monoclinic TlCoTc2O8 in C2/m by r2SCAN+U => μ_Co 2.46 μ_B, μ_Tc -0.17 μ_B
TaFeCoSn in F-43m by DFT-r2SCAN => μ_Ta -0.18 μ_B, μ_Fe 1.32 μ_B, μ_Co 1.17 μ_B
Rb2CuCr4O14·2H2O in P-1 by DFT-r2SCAN => μ_Cu 0.71 μ_B
monoclinic VPd8Cu2 in C2/m by DFT-r2SCAN => μ_V 1.41 μ_B